First-principles data

La-Au-Ag compound LaAu₄Ag₂ [I4/mmm] by MS-PBEl (remark: doubtful: it includes the strain energy of another functional's geometry) => E_f -0.46 eV per atom
TlPtAsO6 [P312] by LDA (remark: doubtful: it includes the strain energy of another functional's geometry) => E_f -1.23 eV per atom
ordered Al₂Te₂.₅S₀.₅ [Cm] by HSE06 => E_f -0.67 eV per atom
hafnium vanadium cobalt silicide (HfVCo₂Si₂) [Pmn2₁] by r²SCAN => E_f -0.66 eV per atom
tantalum molybdenum carbide (Ta₂Mo₄C₅) [P1] by r²SCAN+rVV10 => E_f -0.28 eV per atom
BaCa₂ScTi₂O₉ [P-3m1] by SevenNet-0 (machine-learned potential) => E_f -3.02 eV per atom
chalcopyrite CdGeAs2 [I-42d] by HSE06 => E_f -0.16 eV per atom; vs measured: formation enthalpy -64.8 kJ/mol
Ta-Ir-Au compound Ta₂Ir₂Au [P4/mbm] by GGA-PBEsol => E_f -0.40 eV per atom
Co-Fe compound CoFe [Pm-3m] by PET-OMat-S (machine-learned potential) => E_f -0.06 eV per atom
Zr3Ni4Ge2Si2 [Immm] by PET-OMat-S (machine-learned potential) => E_f -0.82 eV per atom
MgAlGaHfO6 [R3] by GGA-PBEsol => E_f -2.85 eV per atom
Pd-Al-Sn compound Pd₆AlSn₂ [P-62m] by SevenNet-0 (machine-learned potential) (remark: doubtful: it relaxed to a cell whose proportions differ from the given one's by over 8%) => E_f -0.63 eV per atom
ordered MgAl₁.₅Ga₀.₅O₄ [R-3m] by RPA@r²SCAN => E_f -3.12 eV per atom
lithium lead manganese chloride (Li₂PbMnCl₆) [R-3] by PET-OMat-S (machine-learned potential) => E_f -1.57 eV per atom
ordered Cs₀.₅Rb₀.₅Na₂As₀.₇₅P₀.₂₅ [Fmm2] by r²SCAN+D3(BJ) (remark: doubtful: it includes the strain energy of another functional's geometry) => E_f -0.50 eV per atom
yttrium scandium telluride (YSc₂Te₄) [C2/m] by r²SCAN => E_f -1.52 eV per atom
Sr-Ni compound Sr₂Ni₃ [P-3m1] by TM (remark: doubtful: it includes the strain energy of another functional's geometry) => E_f 0.01 eV per atom
niobium chromium aluminum carbide (Nb₃CrAl₂C₂) [P3m1] by HSE06 (remark: doubtful: it includes the strain energy of another functional's geometry) => E_f -0.38 eV per atom
VGeSb [P4/nmm] by LDA (remark: doubtful: it includes the strain energy of another functional's geometry) => E_f -0.24 eV per atom
Li-Zr-Rh-Sn compound LiZrRhSn [F-43m] by GGA-PBEsol => E_f -0.81 eV per atom
Ca-Ag-Sn compound CaAg₂Sn [Pmmn] by HSE06 (remark: doubtful: it includes the strain energy of another functional's geometry) => E_f -0.34 eV per atom
KHI2 [I4/mcm] by r²SCAN => E_f -0.97 eV per atom
tetragonal Na₃SbS₄ by TM (remark: doubtful: it includes the strain energy of another functional's geometry) => E_f -0.88 eV per atom
PtCuAl [P-3m1] by r²SCAN+SOC (remark: doubtful: it includes the strain energy of another functional's geometry) => E_f -0.65 eV per atom
Zr₃Pd₄SbPAs₂ [Fmm2] by HSE06 => E_f -0.91 eV per atom
Ca-Mg-Pt compound Ca₂MgPt₂ [Immm] by PET-OMat-S (machine-learned potential) => E_f -0.88 eV per atom
Ta2ReS5Se [Cm], sheet, 1 layer by LDA (remark: doubtful: it includes the strain energy of another functional's geometry) => E_f -1.07 eV per atom
BaSb₂P [C2/m] by r²SCAN => E_f -0.64 eV per atom
niobium sulfide (Nb₂S₉) [P-1] by optB88-vdW (remark: doubtful: it includes the strain energy of another functional's geometry) => E_f -0.80 eV per atom
ordered Co₂WSi₁.₅Ge₀.₅ [Amm2] by GGA-PBEsol => E_f -0.12 eV per atom
lanthanum platinum tin phosphide (LaPt₂SnP) [P4/nmm] by PET-OMat-S (machine-learned potential) => E_f -0.98 eV per atom
calcium palladium platinum oxide (Ca₂PdPtO₆) [P312] by LDA => E_f -1.89 eV per atom